First-principles data

Calculations on tetrakis(dimethylamido)zirconium adsorbed on pristine Cu(111) (0.88 nm² cell, gas at 10 Pa) with transition-state theory on rev-vdW-DF2//r2SCAN+rVV10 (remark: this method missed its lab check on desorption; crowded by its periodic images) yield a log10 θeq of the intact molecule at 250 °C, neglecting reactions of -5.3. With harmonic transition-state theory on r2SCAN+rVV10//rev-vdW-DF2, we obtain for the elementary step CH3N* + * → CH2N* + H* on Rh(111) (remark: the same calculation in rev-vdW-DF2 missed its lab check on barriers; the slab's lower magnetic state isn't used) a base-10 logarithm of the forward reaction rate constant in s⁻¹ at 200 °C of 5.1, a base-10 logarithm of the forward reaction rate constant in s⁻¹ at 300 °C of 6.5, a base-10 logarithm of the forward reaction rate constant in s⁻¹ at 400 °C of 7.4 and a log10 kb (s⁻¹ per site, unit coverages) at 300 °C of 6.2. Calculations on Si on Hf's site in free-standing monolayer 1T-HfS2 with r2SCAN+rVV10 (remark: the carrier is lower when delocalised; one charge is never the lowest in HSE06 (negative U); such values missed their lab check) yield a (+/2+) double donor level above the valence band of 0.03 eV, a (+/2+) double donor level below the conduction band of 1.60 eV, a defect level ε(+2/+1) with respect to the vacuum level of -6.68 eV, a (0/+) donor level above the valence band of -0.44 eV, a (0/+) donor level below the conduction band of 2.07 eV and a defect level ε(+1/0) with respect to the vacuum level of -7.15 eV. With r2SCAN+rVV10, we obtain for wurtzite BeO with Mg on 4.17% of the cation sites (stress-free, one quasi-random Be46Mg2O48 cell, single domain) (remark: not checked against measurements) an e33 piezoelectric coefficient of 0.48 C/m2, an e31 piezoelectric coefficient of -0.25 C/m2, an e15 piezoelectric coefficient of -0.09 C/m2 and an effective thin-film piezoelectric coefficient e31,f of -0.35 C/m2.